diamond-cubic Ge, substitutional Li atom by r2SCAN → r_min(Li–Ge), charge state q = -2 2.33 angstrom, Δr(Li) from the lattice site, q = -2 0.36 angstrom, r_min(Li–Ge), charge state q = -3 2.26 angstrom, Δr(Li) from the lattice site, q = -3 0.34 angstrom